We ran LAK + Boltzmann transport with a constant mean free path on SrAs3 in C2/m (r2SCAN structure, axes c < b < a) (remark: the same calculation in r2SCAN missed its lab check; without dispersion, so weakly bound layers or chains may lie too far apart; its Fermi surface is small, so slight doping could change this greatly; the mean Hall coefficient's sign depends on the scattering that is assumed; so anisotropic that a polycrystal's value can lie far from the mean) and found that its apparent carrier density 1/(e·abs(⟨R_H⟩)) at 295 K is 0.0103 ×10²² cm⁻³ and its Hall mobility at 295 K normalized to a 1 nm mean free path is 3.01 cm²/Vs.
When Li4Ba3Bi4 in Immm (r2SCAN structure, axes a < b < c) is calculated with HSE06 + Boltzmann transport with a constant mean free path (remark: the same calculation in r2SCAN missed its lab check; without dispersion, so weakly bound layers or chains may lie too far apart; its Fermi surface is small, so slight doping could change this greatly; so anisotropic that a polycrystal's value can lie far from the mean; numerically unsure, as it hardly conducts in one direction), the apparent carrier density 1/(e·abs(⟨R_H⟩)) at 295 K is 0.0479 ×10²² cm⁻³.
When LaAuIn in P-62m, no. 189 (r²SCAN geometry) is calculated with r2SCAN + SOC + Boltzmann transport with a constant mean free path (remark: the same calculation in r2SCAN missed its lab check; so anisotropic that a polycrystal's value can lie far from the mean), the apparent carrier density 1/(e·abs(⟨R_H⟩)) at 295 K is 0.835 ×10²² cm⁻³ and the Hall mobility at 295 K normalized to a 1 nm mean free path is 2.58 cm²/Vs.
We ran r2SCAN + SOC + Boltzmann transport with a constant mean free path on LiMgPdSn in F-43m, no. 216 (r²SCAN geometry) (remark: the same calculation in r2SCAN missed its lab check) and found that its apparent carrier density 1/(e·abs(⟨R_H⟩)) at 295 K is 2.40 ×10²² cm⁻³ and its Hall mobility at 295 K normalized to a 1 nm mean free path is 2.14 cm²/Vs.
We ran LAK + Boltzmann transport with a constant mean free path on Nb5B6 in Cmmm, no. 65 (r2SCAN-relaxed structure, a < c < b) (remark: the same calculation in r2SCAN missed its lab check) and found that its apparent carrier density 1/(e·abs(⟨R_H⟩)) at 295 K is 2.18 ×10²² cm⁻³ and its Hall mobility at 295 K normalized to a 1 nm mean free path is 2.26 cm²/Vs.
We ran LAK + Boltzmann transport with a constant mean free path on CaAu4Cd2 in I4/mmm, no. 139 (r²SCAN geometry) (remark: the same calculation in r2SCAN missed its lab check) and found that its apparent carrier density 1/(e·abs(⟨R_H⟩)) at 295 K is 12.0 ×10²² cm⁻³ and its Hall mobility at 295 K normalized to a 1 nm mean free path is 0.325 cm²/Vs.
We ran r2SCAN + Boltzmann transport with a constant mean free path on BaIrIn4 in Pmma, no. 51 (structure optimized with r2SCAN, axes chosen so that a > c > b) (remark: this method missed its lab check) and found that its apparent carrier density 1/(e·abs(⟨R_H⟩)) at 295 K is 0.585 ×10²² cm⁻³ and its Hall mobility at 295 K normalized to a 1 nm mean free path is 3.76 cm²/Vs.
We ran PBEsol + Boltzmann transport with a constant mean free path on L12 NbRu3 (r²SCAN geometry) (remark: the same calculation in r2SCAN missed its lab check) and found that its apparent carrier density 1/(e·abs(⟨R_H⟩)) at 295 K is 7.91 ×10²² cm⁻³ and its Hall mobility at 295 K normalized to a 1 nm mean free path is 1.63 cm²/Vs.
When La4MgIr in F-43m, no. 216 (r²SCAN geometry) is calculated with r2SCAN + SOC + Boltzmann transport with a constant mean free path (remark: the same calculation in r2SCAN missed its lab check), the apparent carrier density 1/(e·abs(⟨R_H⟩)) at 295 K is 1.29 ×10²² cm⁻³ and the Hall mobility at 295 K normalized to a 1 nm mean free path is 1.00 cm²/Vs.
We ran r2SCAN + SOC + Boltzmann transport with a constant mean free path on hafnium(III) iodide (HfI3) in P6_3/mcm, no. 193 (r²SCAN geometry) (remark: the same calculation in r2SCAN missed its lab check; without dispersion, so weakly bound layers or chains may lie too far apart; so anisotropic that a polycrystal's value can lie far from the mean) and found that its apparent carrier density 1/(e·abs(⟨R_H⟩)) at 295 K is 0.0618 ×10²² cm⁻³.
We ran LAK + Boltzmann transport with a constant mean free path on AgTe3 in Im-3m, no. 229 (r²SCAN geometry) (remark: the same calculation in r2SCAN missed its lab check; without dispersion, so weakly bound layers or chains may lie too far apart; the lattice has imaginary phonons at 295 K in one or more functionals) and found that its apparent carrier density 1/(e·abs(⟨R_H⟩)) at 295 K is 4.65 ×10²² cm⁻³ and its Hall mobility at 295 K normalized to a 1 nm mean free path is 1.09 cm²/Vs.
When B2 ruthenium monoaluminide (r²SCAN geometry) is calculated with LAK + Boltzmann transport with a constant mean free path (remark: the same calculation in r2SCAN missed its lab check), the apparent carrier density 1/(e·abs(⟨R_H⟩)) at 295 K is 4.40 ×10²² cm⁻³ and the Hall mobility at 295 K normalized to a 1 nm mean free path is 2.54 cm²/Vs.
When Na2Tl in C222_1, no. 20 (r2SCAN-relaxed structure, a < c < b) is calculated with PBEsol + Boltzmann transport with a constant mean free path (remark: the same calculation in r2SCAN missed its lab check), the apparent carrier density 1/(e·abs(⟨R_H⟩)) at 295 K is 0.176 ×10²² cm⁻³ and the Hall mobility at 295 K normalized to a 1 nm mean free path is 3.12 cm²/Vs.
When CsCl-type TiRe (r²SCAN geometry) is calculated with HSE06 + Boltzmann transport with a constant mean free path (remark: the same calculation in r2SCAN missed its lab check), the apparent carrier density 1/(e·abs(⟨R_H⟩)) at 295 K is 3.55 ×10²² cm⁻³ and the Hall mobility at 295 K normalized to a 1 nm mean free path is 2.80 cm²/Vs.
When Hf2Ni2Sn in P4/mbm, no. 127 (r²SCAN geometry) is calculated with LAK + Boltzmann transport with a constant mean free path (remark: the same calculation in r2SCAN missed its lab check; so anisotropic that a polycrystal's value can lie far from the mean), the apparent carrier density 1/(e·abs(⟨R_H⟩)) at 295 K is 1.27 ×10²² cm⁻³ and the Hall mobility at 295 K normalized to a 1 nm mean free path is 2.82 cm²/Vs.
We ran LAK + Boltzmann transport with a constant mean free path on yttrium dodecaboride (YB12) in Fm-3m, no. 225 (r²SCAN geometry) (remark: the same calculation in r2SCAN missed its lab check) and found that its apparent carrier density 1/(e·abs(⟨R_H⟩)) at 295 K is 1.32 ×10²² cm⁻³ and its Hall mobility at 295 K normalized to a 1 nm mean free path is 2.54 cm²/Vs.
When Sc3NiSi3 in C2/m, no. 12 (geometry optimized at the r²SCAN level, axis convention b < a < c) is calculated with PBEsol + Boltzmann transport with a constant mean free path (remark: the same calculation in r2SCAN missed its lab check), the apparent carrier density 1/(e·abs(⟨R_H⟩)) at 295 K is 1.70 ×10²² cm⁻³ and the Hall mobility at 295 K normalized to a 1 nm mean free path is 1.52 cm²/Vs.
When Ca3Au in Pnma (r2SCAN structure, axes c < a < b) is calculated with r2SCAN + SOC + Boltzmann transport with a constant mean free path (remark: the same calculation in r2SCAN missed its lab check), the apparent carrier density 1/(e·abs(⟨R_H⟩)) at 295 K is 2.17 ×10²² cm⁻³ and the Hall mobility at 295 K normalized to a 1 nm mean free path is 1.09 cm²/Vs.
When Cu3AsSe4 in I-42m (r2SCAN structure) is calculated with PBEsol + Boltzmann transport with a constant mean free path (remark: the same calculation in r2SCAN missed its lab check), the apparent carrier density 1/(e·abs(⟨R_H⟩)) at 295 K is 1.10 ×10²² cm⁻³ and the Hall mobility at 295 K normalized to a 1 nm mean free path is 1.47 cm²/Vs.
When Mg2Cu in Fddd (r2SCAN structure, axes a < b < c) is calculated with PBEsol + Boltzmann transport with a constant mean free path (remark: the same calculation in r2SCAN missed its lab check), the apparent carrier density 1/(e·abs(⟨R_H⟩)) at 295 K is 13.3 ×10²² cm⁻³ and the Hall mobility at 295 K normalized to a 1 nm mean free path is 0.357 cm²/Vs.
We ran LAK + Boltzmann transport with a constant mean free path on CsCl-type ScRu (r²SCAN geometry) (remark: the same calculation in r2SCAN missed its lab check) and found that its apparent carrier density 1/(e·abs(⟨R_H⟩)) at 295 K is 7.07 ×10²² cm⁻³ and its Hall mobility at 295 K normalized to a 1 nm mean free path is 1.31 cm²/Vs.
We ran r2SCAN + Boltzmann transport with a constant mean free path on rhombohedral B13C2 (r²SCAN geometry) (remark: this method missed its lab check) and found that its apparent carrier density 1/(e·abs(⟨R_H⟩)) at 295 K is 4.62 ×10²² cm⁻³ and its Hall mobility at 295 K normalized to a 1 nm mean free path is 0.729 cm²/Vs.
When TiAl2 in I41/amd (r2SCAN structure) is calculated with HSE06 + Boltzmann transport with a constant mean free path (remark: the same calculation in r2SCAN missed its lab check; so anisotropic that a polycrystal's value can lie far from the mean), the apparent carrier density 1/(e·abs(⟨R_H⟩)) at 295 K is 5.72 ×10²² cm⁻³ and the Hall mobility at 295 K normalized to a 1 nm mean free path is 0.510 cm²/Vs.
When Pd3Pb2As in Cmc2_1, no. 36 (structure relaxed with r2SCAN, axes chosen so that a > b > c) is calculated with r2SCAN + SOC + Boltzmann transport with a constant mean free path (remark: the same calculation in r2SCAN missed its lab check), the apparent carrier density 1/(e·abs(⟨R_H⟩)) at 295 K is 1.43 ×10²² cm⁻³ and the Hall mobility at 295 K normalized to a 1 nm mean free path is 1.71 cm²/Vs.